compound  symmetry  case  method  remark  spin population summed over all Cu atoms [electrons]  spin population summed over all Ge atoms [electrons]
diamond-cubic Ge  Fd-3m  Cu on Ge's site, at the measured lattice, charge 0, spin 1/2, about Cs symmetry  DD-PBE0 on HSE06 geometries  probably depends on the cell's size; sensitive to the k-mesh  0.11  0.89